First-principles data

Compound  Symmetry  Method  Result  measured
Bi₈Ir₇O₂₉(BO₃)  P1, No. 1  r2SCANh  density 9.72 g/cm³; energy above competing phases 64 meV/atom  -
NiSO₄  Cmcm, No. 63  r2SCAN+rVV10  density 4.10 g/cm³; energy above competing phases -112 meV/atom; cohesive energy 4.69 eV/atom  density = 4.01 g/cm³ (orthorhombic (I), X-ray density, X-ray diffraction)
AgRu(SO₄)₂  C2/m, No. 12  DFT (r2SCAN)  density 4.37 g/cm³; energy above competing phases -9 meV/atom; cohesive energy 4.31 eV/atom  -
Ba₂CdAs₂  Ibam, No. 72  r2SCAN+rVV10  density 5.52 g/cm³; energy above competing phases 36 meV/atom; cohesive energy 3.51 eV/atom  -